Crystal	Case	Method	Surface energy [J/m2]
(100)-oriented tetragonal As2O5 surface	outermost layer O, subsurface O and As	r²SCAN	0.73